{"formula": "gaseous Ru(NH2)(hfac)(CO)2⁺", "case": "doublet, cation of: amidodicarbonyl(hexafluoroacetylacetonato)ruthenium", "xc": "ωB97X-D3(BJ)", "minimum C-Ru-N angle [deg]": 93, "widest angle at ruthenium between Ru–C and Ru–N bonds [deg]": 94, "minimum C-Ru-O angle [deg]": 90, "widest angle at ruthenium between Ru–C and Ru–O bonds [deg]": 172, "minimum N-Ru-O angle [deg]": 85, "widest angle at ruthenium between Ru–N and Ru–O bonds [deg]": 170}